Formula  Symmetry  System  Functional  Band gap of the bands used, in HSE06 [eV]
barium mercury oxide (BaHgO2)  R-3m  temperature: 300, bands: hse06, carriers: electrons, doping: 19  r2SCAN's bands fitted to HSE06's (without spin-orbit coupling)  3.99